| Formula | Case | Functional | Remark | ZPE correction to the diffusion activation energy [eV] |
|---|---|---|---|---|
| additional Cl atom in a-Ru72B28 | ensemble average over cells | r2SCAN | not checked against measurements; a most stable site has a host atom moved to another place, and a lower one may have been missed; one hop may have a higher saddle; leaves out a cell with no converged saddle; a learned potential made the glass | -0.01 |
| an extra O atom in amorphous Ti37Al27C36 | mean over cells | r2SCAN | not checked against measurements; the glass itself settled at a site, which makes this unsure; a site's energy may be too low, if the glass itself settled; a cell of the glass isn't fully settled; the settled glass's own saddles weren't calculated, which makes the barrier unsure; a most stable site has a host atom moved to another place, and a lower one may have been missed; a learned potential made the glass | -0.02 |